[r²SCAN] ThTl2F6 (space group P-62m): hole mass (in the ab plane) = 3.5 m_e, hole mass (along c) = 1.7 m_e
[r²SCAN] Bi14O36Se5 (space group C2): hole mass (along b) = 6.6 m_e, hole mass (at 21° from the normal to the ab plane) = 7.9 m_e, hole mass (at 9° from [10−1]) = 10 m_e
[r2SCAN+rVV10] PS2 (space group P2_1): hole mass (along b) = 0.93 m_e, hole mass (at 2° from [101]) = 1.1 m_e, hole mass (at 5° from [10−1]) = 5.4 m_e
[r2SCAN+rVV10] CaYCuTe2Se (space group Cmcm): hole mass (along c) = 0.36 m_e, hole mass (along b) = 0.78 m_e, hole mass (along a) = 0.80 m_e
[r2SCAN+rVV10] NdIBr2 (space group C2/m): hole mass (at 2° from [101]) = 0.51 m_e, hole mass (along b) = 1.8 m_e, hole mass (at 2° from [10−1]) = 4.4 m_e
[r2SCAN+rVV10] Sn2Ca3S7 (space group P6_3): hole mass (in the ab plane) = 30 m_e, hole mass (along c) = 1.5 m_e
[r2SCAN+rVV10] ThK2I4Br2 (space group C2/m): hole mass (along b) = 0.70 m_e, hole mass (along c) = 1.4 m_e, hole mass (normal to the bc plane) = 16 m_e
[r2SCAN+U] Sr4FeRuO8 (space group Cmmm): hole mass (along c) = 2.5 m_e, hole mass (along b) = 3.6 m_e, hole mass (along a) = 4.1 m_e
[r2SCAN+rVV10] ordered SeI0.5Br0.5 (space group C2/c): hole mass (at 13° from [101]) = 0.15 m_e, hole mass (at 15° from [10−1]) = 0.99 m_e, hole mass (along b) = 9.1 m_e
[r2SCAN+rVV10] Dy2SmRb3S6 (space group C2/m): hole mass (along b) = 0.66 m_e, hole mass (along a) = 0.66 m_e, hole mass (normal to the ab plane) = 4.3 m_e
[r2SCAN+rVV10] C14H11FN2O3 (space group Cc): hole mass (at 3° from the normal to the ab plane) = 0.72 m_e, hole mass (at 3° from a) = 9.2 m_e
[r²SCAN] PdSrRbF6 (space group Imma): hole mass (along b) = 1.6 m_e